Computed values

r2SCAN+rVV10 run on a shorted capacitor of wurtzite Al0.67Sc0.33N (0001) between Mo(110) electrodes, 8 cation planes thick, ordered alloy with zigzag chains of the rarer cation, at -1% biaxial strain, bcc Mo strained to fit the film, abrupt single-domain model, at the interface that the polarization points away from (remark: not checked against measurements; the electrode is strained by up to 5.3%) finished: areal number density of film N to electrode Mo contacts = 19.7 per nm², min. contact length (film N to electrode Mo) = 2.08 Å, mean contact distance d(N_film–Mo_electrode) = 2.34 Å, areal number density of film Al to electrode Mo contacts = 16.0 per nm², min. contact length (film Al to electrode Mo) = 2.63 Å, mean contact distance d(Al_film–Mo_electrode) = 3.00 Å